Computed values

bilayer of a-Al2O3 on top of a-InGaZn4O7, Al atom (bonded to 5 O at 1.82 to 1.97 Å; 2.6 Å from the defect's centre; 1.9 Å into the amorphous Al2O3 from the interface) at interstitial H (charge +1; 1.1 Å into the amorphous Al2O3 from the interface) in a stack; r²SCAN ΔSCF on HSE06 geometries (remark: atoms' shifts narrowly missed their lab check; one small model of the interface; the frozen core made Al's shifts 12% off in test molecules); Al 2p chemical shift from the average binding energy in the bulk-like region of the amorphous Al2O3 in the absence of the defect: 0.83 eV
wurtzite AlN in P63mc, interstitial Al, charge +1, atom: Al with 4 N at 1.84 to 1.97 Å and 1 Al at 2.49 Å, bonded to the defect's own Al; HSE06 ΔSCF on r²SCAN geometries (remark: such values missed their lab check, which had only other elements); binding-energy shift of the Al 2p photoemission peak from its position in the defect-free material: 1.01 eV